Within r2SCAN+rVV10, monoclinic Mg3Bi2S2Cl8 (space group No. 12) is found to have a mean electron effective mass of 0.98 electron masses.